| formula | theory | remark | shortest distance to an S atom at the transition state of the lowest-barrier hop [angstrom] | adatom z coordinate at the saddle point of the easiest hop, with the clean surface's topmost atom at z = 0 [angstrom] | Bader charge in the transition state (TS) of the easiest hop [e] | adatom spin moment magnitude (Hirshfeld) at the lowest-barrier hopping saddle point [Bohr magnetons] |
|---|---|---|---|---|---|---|
| isolated N adatom on a 1T-HfS2 monolayer | r2SCAN+rVV10 | may depend on the cell and k-mesh | 1.60 | 1.50 | -0.75 | 1.20 |